DFT results

| compound | case | method | minimum non-bonding separation of adsorbate V from surface H [angstrom] | largest change in vanadium-carbon bond length on adsorption [angstrom] |
|---|---|---|---|---|
| VCp2 adsorbed on α-cristobalite SiO2(101) with 4.9 single silanols per nm² | coverage 0.61 per nm², intact | r2SCAN+rVV10 | 2.99 | -0.012 |